Computed values

r2SCAN-D4//PBE0-D3(BJ) run on the gas-phase reaction Mg(iPr-amd)2 + HF → MgF(iPr-amd) + HiPr-amd, iPr-amd: N,N'-diisopropylacetamidinato (remark: not checked against measurements) finished: reaction enthalpy at 298 K = -9.6 kJ/mol